Simulation summary

1. ordered Hf0.5Zr0.5O2 (space group Pc), vacancy–Mg defect pair (V_O–Mg_Hf), on the O site with 2 Hf + 1 Zr neighbours at a mean 2.11 Å, net spin 0 μB at charge 0 and 1 μB at charge -1: r²SCAN mass-weighted atomic displacement between the relaxed 0 and -1 charge states 2.85 amu^½ Å, largest atom displacement on changing charge state, 0/-1 0.23 Å
2. 4H-SiC (space group P63mc), P on C's site next to interstitial C, on the quasi-cubic site of C, net spin 0 μB at charge +3 and 1 μB at charge +2, in a metastable form at charge +3: HISS (remark: it has rearranged away from the named sites; the pair isn't bound at some charges) mass-weighted atomic displacement between the relaxed +3 and +2 charge states 4.31 amu^½ Å, largest atom displacement on changing charge state, +3/+2 0.92 Å